compound & case & functional & eQV_zz/h for ³⁵Cl [MHz] & spin density integrated over the atom's Voronoi cell [electrons] \\
\hline
4H-silicon carbide & substitutional chlorine on the carbon site adjacent to substitutional scandium on the silicon site, 4H polytype, charge -1, spin 1/2, on the hexagonal site of C and the quasi-cubic site of Si, about C1 symmetry, nucleus: Cl with 2 Si at 2.14 to 2.38 Å and 1 Sc at 2.33 Å, part of the defect, 2.38 Å from the atom with the most spin & DD-PBE0 on HSE06 geometries & -19.7 & 0.026 \\